Calculated properties

r²SCAN run on a-InGaZnO4 obtained at a quenching rate of 270 K ps⁻¹, Ga atom (bonded to 4 O; 3.23 Å from the defect) at interstitial H (charge -1; as H on metal; nearest metals Zn at 1.6 Å, In at 1.9 Å, Zn at 2.9 Å, In at 3.1 Å and Ga at 3.2 Å) (remark: not checked against measurements; a learned potential made the glass; usually not the lowest form at this charge; without the cell's charged background, about 0.2 eV higher per unit of positive charge; with the core hole its sign may differ) finished: initial-state gallium 1s core-electron binding energy minus its mean value in the film without defects = -0.18 eV, initial-state contribution to the Ga 1s binding energy shift, referenced to the same atom with no defect present = 0.00 eV